DFT results

crystal  symmetry  case  method  result
AgYLiP2  Pmmm  +2% uniaxial strain parallel to [010]  GGA-PBEsol  maximum first-shell bond length around phosphorus 2.203 Å; mean transverse normal strain -0.610 %
Al3GaP2As2  Pm  +0.8% uniaxial strain parallel to [001]  GGA-PBEsol  maximum first-shell bond length around phosphorus 2.397 Å; mean transverse normal strain -0.201 %
Ga4PAs3  Amm2  (001)-plane biaxial strain: -1.5%  r²SCAN  maximum first-shell bond length around phosphorus 2.386 Å; out-of-plane strain ε⊥ for the (001) orientation 1.261 %
VP2O7  P2_1  (100)-plane biaxial strain: -1.2%  GGA-PBE  maximum first-shell bond length around phosphorus 1.616 Å; out-of-plane strain ε⊥ for the (100) orientation 0.545 %
Nb2AsP  Imm2  (001)-plane biaxial strain: -2.25%  GGA-PBEsol  maximum first-shell bond length around phosphorus 2.515 Å; out-of-plane strain ε⊥ for the (001) orientation 2.415 %
Al3Ga3AsP5  P1  -  GGA-PBE  maximum first-shell bond length around phosphorus 2.403 Å
Ga2B3P5  Imm2  +2.4% uniaxial strain along [001]  GGA-PBEsol  maximum first-shell bond length around phosphorus 2.053 Å; mean transverse normal strain -0.569 %
In7P4As3  Cm  (001)-plane biaxial strain: +2.4%  GGA-PBEsol  maximum first-shell bond length around phosphorus 2.598 Å; out-of-plane strain ε⊥ for the (001) orientation -1.529 %
AlInPAs  Pmm2  -  GGA-PBE  maximum first-shell bond length around phosphorus 2.579 Å
WP2  C2/m  at 1.5 GPa  r²SCAN  maximum first-shell bond length around phosphorus 2.742 Å; volume change -0.776 %
Al2Ga4P5Sb  Cm  (010)-plane biaxial strain: +0.8%  GGA-PBEsol  maximum first-shell bond length around phosphorus 2.431 Å; out-of-plane strain ε⊥ for the (010) orientation -0.443 %
Ni2PAs  Amm2  +3% uniaxial strain parallel to [010]  GGA-PBEsol  maximum first-shell bond length around phosphorus 2.389 Å; mean transverse normal strain -1.025 %